Computed values

Compound	Symmetry	System	Method	Remark	Result
As2Cd	I4122	-2.25% [110] uniaxial strain	HSE06 hybrid DFT	without LO-TO splitting	maximum zone-center phonon frequency (no LO-TO splitting) 267 1/cm
ZnAlGaSe3Te	P1	-	DFT-LDA	-	electron band mass 0.15 m0
SnSi7	R3	+3% biaxial strain in the (0001) plane	MS2	-	V/N 20 A^3/atom
NbPtSe6Ti	P3m1	-	r2SCAN meta-GGA	-	D(E) averaged from about 0.2 eV below to about 0.2 eV above EF 0.353 states/eV per atom
AsMg2P3Si2	C2	-	DD-r2SCANH	-	theoretical Eg^dir 2.160 eV
AgAu2In	I-4m2	-	BLYP	doubtful: it includes the strain energy of another functional's geometry	formation energy 0.0 eV atom⁻¹
Pd5TeY	P4/mmm	-	GGA-PBEsol	-	formation energy -0.6 eV atom⁻¹
Al2Se4Te	I4/m	at 0.5 GPa	r2SCAN meta-GGA	-	lowest optical phonon frequency at Γ (imaginary shown as negative) 93.73 1/cm; average lattice thermal conductivity at 300 K 4.942 W m⁻¹ K⁻¹; κL (⊥ c, 300 K) 4.145 W m⁻¹ K⁻¹; lattice thermal conductivity in the c direction at 300 K 6.537 W m⁻¹ K⁻¹; isotropic average of the lattice thermal conductivity tensor at 300 K in the absence of isotopic disorder 5.071 W m⁻¹ K⁻¹
Al2S4Sr	I422	-	GGA-PBEsol	without LO-TO splitting	maximum zone-center phonon frequency (no LO-TO splitting) 506 1/cm
K3SH	Pm-3m	-	PET-OMat-S (machine-learned potential)	-	V/N 27 A^3/atom
AsS2Sc	C2/c	-	r2SCAN meta-GGA	-	theoretical energy gap 0.0 eV
La4Na2OS11Ta2	P1	at 3 GPa	PET-OMat-S (machine-learned potential)	-	V/N 22 A^3/atom